- NaTa<sub>2</sub>C<sub>2</sub>F (space group #129): r2SCAN net magnetic moment 0.00 μB/atom
- In<sub>0.5</sub>Ga<sub>0.5</sub>As/Al<sub>0.625</sub>Ga<sub>0.375</sub>As<sub>0.4375</sub>Sb<sub>0.5625</sub> heterostructure (substrate: InP(110)): HSE06+SOC electron barrier from the first layer into the second 0.963 eV, hole barrier from the first layer into the second -0.192 eV, theoretical first layer's gap 0.644 eV, theoretical second layer's gap 1.42 eV
- Fm-3m PbF2(111) on P63/mmc MoS2(0001): r2SCAN+rVV10 work of separation 0.301 J/m², shortest distance across 3.04 Å, interface dipole 0.185 eV
- delafossite PtCoO<sub>2</sub>(01-12) on a scheelite CaWO<sub>4</sub>(112) substrate: r2SCAN+rVV10 with HSE06 band edges (remark: this method failed a lab check: a barrier's change between two metals on one substrate) electron barrier 1.44 eV, hole barrier 4.14 eV